First-principles data

1. Al substituting for Co at the Σ9 (221)[1-10] symmetric tilt grain boundary in fluorite CoSi2, 2.36 solute atoms per nm²: PBEsol + Landauer transport (remark: the same calculation in r2SCAN missed its lab check on pure metals' clean boundaries; may not be converged) excess specific resistance relative to the clean boundary 0.030 fΩ m², ASR (area-specific resistance) 1.93 fΩ m², 1 − T̄ (T̄ = mean electron transmission probability) 61.2 %, G/A (Landauer) 0.3179 ×10¹⁵ S/m²
2. Mg_Sc at the Σ11 (113)[1-10] STGB in L1₂ Al<sub>3</sub>Sc, solute coverage 0.9 atoms/nm²: r²SCAN + Landauer transport (remark: this method missed its lab check on pure metals' clean boundaries; may not be converged) excess specific resistance relative to the clean boundary -0.080 fΩ m², ASR (area-specific resistance) 1.65 fΩ m², 1 − T̄ (T̄ = mean electron transmission probability) 48.6 %, G/A (Landauer) 0.2940 ×10¹⁵ S/m²
3. P at the Σ3 (112)[1-10] symmetric tilt grain boundary (coherent twin) in bcc W, substituting for W, 2.71 solute atoms per nm²: PBEsol+SOC + Landauer transport (remark: the same calculation in r2SCAN missed its lab check on pure metals' clean boundaries; may not be converged) excess specific resistance relative to the clean boundary 0.41 fΩ m², ASR (area-specific resistance) 1.59 fΩ m², 1 − T̄ (T̄ = mean electron transmission probability) 55.5 %, G/A (Landauer) 0.3480 ×10¹⁵ S/m²
4. W in fcc Ir (at the Σ5 (001) twist GB), replacing Ir, 1.35 solute atoms per nm²: PBEsol + Landauer transport (remark: the same calculation in r2SCAN missed its lab check on pure metals' clean boundaries; may not be converged) excess specific resistance relative to the clean boundary 0.059 fΩ m², ASR (area-specific resistance) 0.660 fΩ m², 1 − T̄ (T̄ = mean electron transmission probability) 57.4 %, G/A (Landauer) 0.8699 ×10¹⁵ S/m²
5. Mg-doped (11-24)[1-100] symmetric tilt grain boundary in hcp Ru, replacing Ru, 1.55 solute atoms per nm²: LAK + Landauer transport (remark: the same calculation in r2SCAN missed its lab check on pure metals' clean boundaries; may not be converged) excess specific resistance relative to the clean boundary -0.057 fΩ m², ASR (area-specific resistance) 0.692 fΩ m², 1 − T̄ (T̄ = mean electron transmission probability) 55.0 %, G/A (Landauer) 0.7954 ×10¹⁵ S/m²
6. Sn substituting for Cu at the (112)[1-10] symmetric tilt grain boundary in θ-CuAl<sub>2</sub>, solute coverage 1.21 atoms/nm²: PBEsol + Landauer transport (remark: the same calculation in r2SCAN missed its lab check on pure metals' clean boundaries; may include another fault beside the boundary; a lower structure may exist; may not be converged) excess specific resistance relative to the clean boundary 0.057 fΩ m², ASR (area-specific resistance) 0.573 fΩ m², 1 − T̄ (T̄ = mean electron transmission probability) 37.1 %, G/A (Landauer) 0.6467 ×10¹⁵ S/m²
7. Σ5 (210)[001] symmetric tilt GB in CsCl-type RuAl with Ni on Ru sites, solute coverage 0.84 atoms/nm²: LAK + Landauer transport (remark: the same calculation in r2SCAN missed its lab check on pure metals' clean boundaries; the solute hardly binds there; the solute's site lies off the boundary plane; may not be converged) excess specific resistance relative to the clean boundary 0.14 fΩ m², ASR (area-specific resistance) 2.09 fΩ m², 1 − T̄ (T̄ = mean electron transmission probability) 73.5 %, G/A (Landauer) 0.3523 ×10¹⁵ S/m²
8. Sc solute at the bcc Mo Σ7 (321)[-111] STGB, replacing Mo, 2.69 solute atoms per nm²: LAK + Landauer transport (remark: the same calculation in r2SCAN missed its lab check on pure metals' clean boundaries; the solute changed the boundary's structure; may not be converged) excess specific resistance relative to the clean boundary 0.176 fΩ m², ASR (area-specific resistance) 0.977 fΩ m², 1 − T̄ (T̄ = mean electron transmission probability) 52.8 %, G/A (Landauer) 0.5403 ×10¹⁵ S/m²
9. tin-containing Σ = 3 (112)[1-10] symmetrical tilt boundary in face-centred cubic Rh, replacing Rh, 2.83 solute atoms per nm²: r²SCAN + Landauer transport (remark: this method missed its lab check on pure metals' clean boundaries; may not be converged) excess specific resistance relative to the clean boundary 0.126 fΩ m², ASR (area-specific resistance) 0.494 fΩ m², 1 − T̄ (T̄ = mean electron transmission probability) 53.3 %, G/A (Landauer) 1.080 ×10¹⁵ S/m²
10. Co substituting for Si at the (101) twin boundary in C54 TiSi2, 1.24 solute atoms per nm², with a the shortest axis and c the longest: PBEsol + Landauer transport (remark: the same calculation in r2SCAN missed its lab check on pure metals' clean boundaries; what a magnetic solute adds depends strongly on the functional; the functionals differ on the solute's moment; may not be converged) excess specific resistance relative to the clean boundary 0.157 fΩ m², ASR (area-specific resistance) 1.13 fΩ m², 1 − T̄ (T̄ = mean electron transmission probability) 42.0 %, G/A (Landauer) 0.3729 ×10¹⁵ S/m²
11. Mn substituting for Ni at the Σ5 (210)[001] symmetric tilt grain boundary in CsCl-type NiAl, 1.36 solute atoms per nm²: PBEsol + Landauer transport (remark: the same calculation in r2SCAN missed its lab check on pure metals' clean boundaries; what a magnetic solute adds depends strongly on the functional; may not be converged) excess specific resistance relative to the clean boundary 0.141 fΩ m², ASR (area-specific resistance) 0.924 fΩ m², 1 − T̄ (T̄ = mean electron transmission probability) 48.6 %, G/A (Landauer) 0.5257 ×10¹⁵ S/m²
12. Ta in fcc Cu (at the Σ5 (001) twist GB), replacing Cu, 1.56 solute atoms per nm²: r²SCAN + Landauer transport (remark: this method missed its lab check on pure metals' clean boundaries; may not be converged) excess specific resistance relative to the clean boundary 0.362 fΩ m², ASR (area-specific resistance) 0.520 fΩ m², 1 − T̄ (T̄ = mean electron transmission probability) 36.5 %, G/A (Landauer) 0.7026 ×10¹⁵ S/m²